Simulation summary

According to PBEsol, NiAg3 in Pm-3m has a lowest optical phonon at the zone centre (negative if imaginary) of 119.8 cm⁻¹.